r2SCAN gives Cu$_{2}$TeS$_{3}$ in Cc, No. 9 a magnetic moment of 0.00 μB per atom. r2SCAN gives VMnRh$_{2}$ in Fm-3m, No. 225 a largest atomic moment of 3.87 μB, a magnetisation of 1.23 T, a size of the spin polarisation at Fermi level of 67 % and a lead of parallel spins over the best other order of 5 meV per magnetic atom. HSE06 gives Ac3SnS3 in C2 a calculated least direct gap of 0.71 eV. r2SCAN predicts that CsAlTiO$_{4}$ in F-43m, No. 216 has a density of 3.27 g/cm³ and a cohesive energy of 5.97 eV/atom. r2SCAN predicts that Li$_{2}$ZrWN$_{4}$ in I-4, No. 82 has a volume of 13.3 Å³ per atom. PBEsol predicts that Rb$_{2}$SrWO$_{5}$ in Cmcm, No. 63 has a magnetic moment of 0.00 μB per atom. r²SCAN+U gives MnCrAsO6 in P-421m a calculated band gap of 0.41 eV. optB86b-vdW gives Na$_{2}$AgBr$_{3}$ in P-3m1, No. 164 a volume of 25.4 Å³ per atom. r2SCAN gives Fe7As in Im-3m a formation energy of -0.03 eV per atom. r2SCAN gives Ti3V2Sn3 in P63/mcm a magnetic moment of 0.00 μB per atom. r2SCAN predicts that Ti$_{3}$Ir$_{2}$Si$_{3}$ in Cmcm, No. 63 has a calculated band gap of 0.00 eV. r²SCAN+rVV10 predicts that KNaSi8 in Pm has a magnetic moment of 0.00 μB per atom. r2SCAN gives InIrF$_{6}$ in R-3, No. 148 a density of 6.58 g/cm³, an energy above competing phases of 20 meV/atom and a cohesive energy of 4.00 eV/atom. r²SCAN+rVV10 gives CoAsP$_{2}$ in Imm2, No. 44 an energy above competing phases of 29 meV/atom. PBE predicts that GdMg$_{3}$ in Fm-3m, No. 225 has a bulk modulus of 38 GPa. HSE06 predicts that NaF$_{2}$ in Immm, No. 71 has a calculated least direct gap of 3.64 eV.